Simulation summary

r2SCAN+rVV10 predicts that the reaction Al-O + H2S → Al-SH + H-O of one molecule with one Al-O bond in amorphous LaAlO3 network (at a single typical bond 1.78 Å long, where the attacked aluminum has 4 Al–O bonds and the leaving oxygen has 2 O–Al and 2 O–La bonds, the reacting one at 95°, 100° and 135° to the others) (remark: a learned potential made the glass; other bonds change too; the molecule falls apart with no barrier; includes a lasting rearrangement of the glass) has a zero-point correction to the reaction energy (from the free gas and the empty glass) of 0.17 eV.

r2SCAN+rVV10 gives the reaction Ta-O + HCl → Ta-Cl + H-O of one molecule with one Ta-O bond in amorphous Ta2O5 network (representative scissile bond of 1.9 Å, attacked Ta center 6-fold coordinated by O, departing O 2-fold by Ta with a bond angle of 141°) (remark: a learned potential made the glass; other bonds change too; the molecule splits at another bond first; the attacked bond doesn't fully break) a zero-point correction to the reaction energy (from the free gas and the empty glass) of 0.17 eV.

r2SCAN+rVV10 predicts that the reaction Ge2H6(g) + H* → GeH3* + GeH4(g) (exchange with a surface group; the molecule's Ge atom gives one of its own H atoms to the leaving group, and takes the surface's) at a surface Sn atom next to Ge on H/Ge(001)-(2×1) (slab model with a 2.56 nm² lateral cell) (remark: the path's product lies well above the lowest) has a zero-point correction to the reaction energy (from the separated reactants to the separated products) of -0.07 eV.

r2SCAN+rVV10 predicts that the ligand transfer F* + BCl3 → Cl* + BFCl2, which hands Cl to a top Ga atom (originally bonded to 3 F and 2 O) on fluorinated β-Ga2O3(010), with 11.6 F per nm² (1.37 nm² cell) (remark: the ligand ends on another atom; the surface is metastable, as it has a lower form) has a zero-point correction to the reaction energy (from the separated reactants to the separated products) of 0.02 eV.